Relaxed structures from a DFT study of a free-standing (011) film of 8 cation layers cut from polar orthorhombic (Pca21) Hf0.5Zr0.5O2; polar axis c, Hf and Zr in alternate planes, with 3 HCl taken up on each face per 37 Å² cell

They can include metastable forms, forms that only their symmetry keeps from distorting, and reference structures, such as a clean host or a free molecule. Many lattices were held, and may come from another functional. Learned potentials proposed many of the starting structures, and made any amorphous part.

A film (6 Cl, 6 H, 8 Hf, 32 O and 8 Zr atoms), relaxed in r2SCAN+rVV10:
60
Lattice="5.2481 0 0 0.0182 7.1418 0 0 0 32.2" pbc="T T F"
H 3.629 2.251 7.014
O 2.982 1.716 7.501
H 2.124 2.19 7.467
Cl 0.39 3.417 7.605
Cl 0.314 6.829 7.681
H 3.46 1.672 8.731
Cl 3.241 4.686 9.44
O 3.958 1.629 9.729
Hf 0.111 0.039 9.994
O 1.339 1.665 9.977
Zr 0.191 3.341 10.093
O 0.688 5.265 10.442
Hf 2.752 1.661 11.548
O 3.935 6.921 11.504
O 1.309 0.082 11.83
O 4.349 2.985 11.829
Zr 2.337 5.395 11.815
O 1.645 3.373 11.933
O 3.675 5.116 13.383
O 3.227 1.179 13.53
O 1.064 5.351 13.524
Zr 4.979 7.057 13.468
Hf 0.022 3.538 13.622
O 0.622 1.614 13.964
O 4.001 3.336 15.198
O 1.378 3.593 15.319
Hf 2.671 5.201 15.257
Zr 2.375 1.712 15.396
O 4.325 6.592 15.363
O 1.696 6.89 15.708
O 0.925 1.749 17.021
O 3.535 1.59 17.074
Hf 5.238 7.104 17.127
Zr 4.986 3.394 17.154
O 3.293 4.768 17.151
O 0.637 5.169 17.534
O 4.012 6.984 18.766
O 1.34 0.013 18.898
Zr 2.413 5.341 18.894
Hf 2.66 1.612 19.144
O 4.373 2.845 19.08
O 1.685 3.391 19.193
O 3.89 5.14 20.38
Zr 5.12 7.016 20.609
Hf 0.086 3.555 20.755
O 1.284 5.327 20.753
O 3.346 0.87 20.935
O 0.924 1.641 20.995
O 3.624 3.234 21.92
Hf 2.829 5.093 22.29
O 4.668 6.012 22.441
O 1.183 3.644 22.718
Zr 2.407 1.772 22.791
O 1.939 6.864 22.992
H 4.801 6.536 23.258
H 0.658 3.706 23.535
Cl 4.684 1.337 23.777
H 1.795 6.8 23.955
Cl 3.262 4.809 24.66
Cl 2.031 1.806 25.186

A film (6 Cl, 6 H, 8 Hf, 32 O and 8 Zr atoms), relaxed in r2SCAN+rVV10:
60
Lattice="5.2481 0 0 0.0182 7.1418 0 0 0 32.2" pbc="T T F"
H 3.684 2.286 6.981
H 2.181 2.222 7.437
O 3.041 1.751 7.472
Cl 0.449 3.461 7.57
Cl 0.374 6.877 7.662
H 3.52 1.711 8.7
Cl 3.299 4.74 9.404
O 4.016 1.673 9.7
O 1.397 1.714 9.947
Hf 0.17 0.083 9.978
Zr 0.25 3.391 10.054
O 0.748 5.309 10.413
Hf 2.809 1.701 11.51
O 4 6.97 11.487
O 1.376 0.131 11.805
O 4.385 3.054 11.786
Zr 2.401 5.442 11.788
O 1.691 3.413 11.906
O 3.713 5.18 13.369
O 3.286 1.222 13.506
O 1.104 5.399 13.472
Zr 5.041 7.09 13.487
Hf 0.062 3.605 13.56
O 0.67 1.68 13.936
O 4.022 3.394 15.143
Zr 2.416 1.786 15.318
O 1.413 3.658 15.265
Hf 2.719 5.286 15.275
O 4.424 6.576 15.373
O 1.726 6.984 15.647
O 3.716 1.521 16.954
Zr 5.067 3.507 17.011
O 1.091 1.844 17.051
O 3.303 4.831 17.147
Hf 0.092 0.021 17.184
O 0.732 5.218 17.478
O 1.496 0.052 18.801
Hf 2.746 1.695 18.831
O 4.374 3.093 18.83
O 4.068 6.926 18.898
Zr 2.376 5.281 18.993
O 1.637 3.321 19.245
O 0.97 5.373 20.593
O 3.562 1.765 20.712
Hf 5.229 3.321 20.717
O 3.699 4.872 20.699
Zr 4.882 6.921 20.803
O 0.836 1.348 21.159
O 1.536 3.473 22.09
O 3.318 6.908 22.124
Hf 2.693 4.995 22.534
Zr 2.379 1.618 22.566
O 4.051 3.251 22.705
Cl 0.753 6.433 23.361
H 4.639 3.161 23.492
O 3.485 0.998 24.427
H 3.629 0.04 24.607
Cl 1.052 2.398 24.649
Cl 3.35 5.121 24.881
H 3.081 1.382 25.219

A film (6 Cl, 6 H, 8 Hf, 32 O and 8 Zr atoms), relaxed in r2SCAN+rVV10:
60
Lattice="5.2481 0 0 0.0182 7.1418 0 0 0 31.6" pbc="T T F"
Cl 4.254 7.088 6.983
Cl 0.489 3.676 7.068
H 1.37 5.72 7.326
H 2.504 6.847 7.47
O 1.58 6.577 7.754
H 3.581 1.794 8.251
Cl 3.221 4.523 8.963
O 4.027 1.774 9.112
Hf 0.169 0.074 9.244
O 1.397 1.691 9.313
Zr 0.279 3.4 9.516
O 0.642 5.329 9.899
O 3.944 6.993 10.781
Hf 2.777 1.703 10.942
O 1.302 0.168 11.196
Zr 2.368 5.501 11.207
O 4.437 2.914 11.255
O 1.688 3.421 11.348
O 3.742 5.176 12.716
Zr 5.02 7.102 12.832
O 3.228 1.136 12.907
O 1.132 5.431 12.906
Hf 0.083 3.611 12.983
O 0.641 1.662 13.391
O 4.007 3.384 14.526
Zr 2.403 1.772 14.74
O 1.413 3.661 14.674
Hf 2.739 5.287 14.66
O 4.455 6.548 14.748
O 1.762 6.967 15.116
O 3.72 1.512 16.352
Zr 5.056 3.499 16.413
O 1.089 1.841 16.455
O 3.292 4.816 16.538
Hf 0.094 0.005 16.579
O 0.711 5.202 16.908
O 1.486 0.045 18.206
Hf 2.744 1.683 18.236
O 4.373 3.079 18.23
O 4.059 6.914 18.295
Zr 2.371 5.272 18.395
O 1.639 3.31 18.654
O 0.982 5.365 20.007
O 3.563 1.755 20.112
Hf 5.228 3.306 20.12
O 3.704 4.86 20.094
Zr 4.884 6.909 20.196
O 0.836 1.336 20.556
O 1.534 3.456 21.492
O 3.323 6.897 21.518
Hf 2.687 4.986 21.924
Zr 2.377 1.604 21.968
O 4.05 3.241 22.102
Cl 0.76 6.434 22.763
H 4.635 3.156 22.891
O 3.489 0.985 23.825
H 3.632 0.027 24.003
Cl 1.057 2.39 24.053
Cl 3.354 5.111 24.27
H 3.086 1.369 24.617

A film (6 Cl, 6 H, 8 Hf, 32 O and 8 Zr atoms), relaxed in r2SCAN+rVV10:
60
Lattice="5.2481 0 0 0.0182 7.1418 0 0 0 32.7" pbc="T T F"
H 3.732 2.293 7.001
O 3.087 1.756 7.49
H 2.225 2.225 7.454
Cl 0.497 3.461 7.576
Cl 0.42 6.885 7.669
H 3.561 1.71 8.707
Cl 3.358 4.769 9.397
O 4.06 1.67 9.715
Hf 0.22 0.079 9.989
O 1.437 1.711 9.958
Zr 0.293 3.392 10.063
O 0.806 5.308 10.41
Hf 2.857 1.702 11.516
O 4.066 6.971 11.514
O 1.448 0.115 11.81
O 4.413 3.096 11.785
Zr 2.458 5.427 11.783
O 1.73 3.413 11.894
O 3.743 5.181 13.392
O 3.348 1.273 13.506
O 1.133 5.376 13.476
Zr 5.099 7.094 13.507
Hf 0.09 3.589 13.574
O 0.728 1.687 13.901
O 4.077 3.393 15.182
Hf 2.715 5.289 15.242
Zr 2.459 1.75 15.323
O 1.476 3.618 15.275
O 4.375 6.677 15.363
O 1.687 6.982 15.569
O 3.668 1.544 17.024
O 1.057 1.8 17.095
Zr 5.074 3.471 17.054
O 3.393 4.963 17.105
Hf 0.087 7.112 17.195
O 0.776 5.183 17.391
O 1.636 7.074 18.694
Hf 2.659 1.676 18.881
O 4.206 3.249 18.854
Zr 2.48 5.214 18.912
O 4.172 6.987 18.942
O 1.554 3.372 19.196
O 3.639 1.778 20.74
Hf 5.186 3.372 20.734
O 3.665 4.975 20.679
O 1.027 5.364 20.704
O 0.973 1.429 20.779
Zr 4.937 6.96 20.875
O 1.32 3.407 22.304
O 3.53 6.933 22.293
Zr 2.374 1.615 22.424
Hf 2.414 5.146 22.377
O 3.905 3.431 22.656
O 1.003 6.897 22.761
H 4.327 3.416 23.542
H 0.674 6.894 23.672
Cl 2.538 1.512 24.795
Cl 2.49 5.22 24.78
H 0.976 3.882 25.526
Cl 5.083 3.284 25.699
